crystal, system, functional, remark, result
ferroelectric orthorhombic hafnium dioxide, "lanthanum at the hafnium position neighboring tantalum at the hafnium position, charge -3, spin 1/2, about C1 symmetry, nucleus: La with 8 O at 2.23 to 2.57 Å, part of the defect, 3.59 Å from the atom with the most spin", HSE06, the electron may be partly the host's own, atomic spin population (Voronoi partitioning) 0.001 electrons; d-orbital spin population in the atom's PAW sphere 0.001 electrons
4H-silicon carbide, "gallium at the silicon position neighboring scandium at the silicon position, 4H polytype, charge -1, spin 1/2, on the hexagonal site of Si and the quasi-cubic site of Si, about Cs symmetry, nucleus: Sc with 4 C at 2.10 to 2.17 Å, part of the defect, 2.12 Å from the atom with the most spin", HSE06, -, atomic spin population (Voronoi partitioning) 0.103 electrons; s-projected spin magnetization within the atom's PAW sphere 0.005 electrons; p contribution to the site's PAW-sphere spin magnetisation 0.032 electrons; d-orbital spin population in the atom's PAW sphere 0.103 electrons